Simulation summary

Q: What does LAK on r2SCAN geometries give for a Ga atom (bonded to 5 O; 3.24 Å from the defect) at interstitial H (charge -1; as a hydroxyl; nearest metals Ga at 2.4 Å, Ga at 2.6 Å, Zn at 2.6 Å, Ga at 2.7 Å and Zn at 2.9 Å) in amorphous Ga-Zn oxide (Ga:Zn = 5:1) (remark: such values missed their lab check; a learned potential made the glass; metals trap two of the electrons; includes a lasting rearrangement of the glass)?
A: The C_Q(⁷¹Ga) is -16.0 MHz.

Task: estimate the DFT-HSE06 result for Ba_Sn in inverse spinel Zn2SnO4 (space group P4122, #91).
Answer: 0–0 transition energy for hole capture starting from charge state -2 1.70 eV, structural relaxation energy after a defect of charge -2 captures a hole 0.75 eV, average vibrational quantum for hole capture by a center of charge -2 40 meV, lower bound to the Huang-Rhys S factor for hole capture at a centre in charge state -2 18.6, classical barrier ΔE_b for non-radiative hole capture in the -2 charge state 0.30 eV and PL band maximum ħω_max for radiative capture of a VBM hole in charge state -2 0.95 eV

Task: estimate the r2SCAN with half a core hole result for the O atom (of those within 4 Å) whose 1s level changes most at an O vacancy (charge 0) in low-density a-InGaZnO4 model with ρ = 4.75 g·cm⁻³ (remark: such values missed their lab check; a learned potential made the glass; some sites aren't minima in HSE06; some sites include a lasting rearrangement of the glass).
Answer: onset energy E_onset of the O K absorption edge at 0.25 Mb (average of the 6 sites with a first coordination shell of 1 In, 1 Ga and 1 Zn, 1 eV broadening, calibrated against the measured ZnO peak) 531.08 eV, O K-edge XAS centroid (528–548 eV, 1 eV broadening, calibrated to the measured ZnO peak, averaged over 32 sites) 538.60 eV, O K-edge XANES centroid energy (min. of 32 sites, range 528–548 eV, broadening 1 eV, calibrated to the expt. ZnO peak) 538.07 eV, spectral centre of mass of the O K-edge absorption (528 to 548 eV, 1 eV smearing, calibrated using the measured peak of ZnO, maximum among 32 sites) 539.23 eV, site-to-site variation (1σ) in the O K-edge XAS centroid energy across 32 sites 0.26 eV and mean O K-edge absorption centroid energy of the 5 O atoms bonded to 2 In and 1 Ga (window 528–548 eV, broadening 1 eV, energy scale calibrated to the measured peak of ZnO) 538.75 eV

Task: estimate the HISS result for a Si dangling bond (backed by three Si) with added F near the interface of HfSiO4 on Si(001) (0.7 Å into the Si from interface 1, the upper (001) face of Si against HfSiO4) (remark: one site in one model; the site was built around H, so may be tight; a lower structure may be missing; not checked against measurements).
Answer: energy change on passivation, with atoms exchanged with F2 molecules and the Fermi level at the centre of the silicon band gap (negative if energy is released) -4.94 eV and energy change on passivation by HF, giving off 1/2 H2, with the Fermi level at the centre of the silicon band gap (negative if energy is released) -1.90 eV